Simulation summary

tetragonal CuNiAl2 in No. 123; MACE-MPA-0 (machine-learned potential); energy of mixing ΔE_mix (reference states: NiAl and CuAl, both in space group Pm-3m): -25.48 meV/atom
Cu3NiAl4 in Im-3m; DFT-r2SCAN (remark: doubtful: it includes the strain energy of another functional's geometry); energy of mixing ΔE_mix (reference states: NiAl and CuAl, both in space group Pm-3m): -33.81 meV/atom
cubic CuNi3Al4 in No. 229; DFT-PBEsol (remark: doubtful: it includes the strain energy of another functional's geometry); energy of mixing ΔE_mix (reference states: NiAl and CuAl, both in space group Pm-3m): -22.29 meV/atom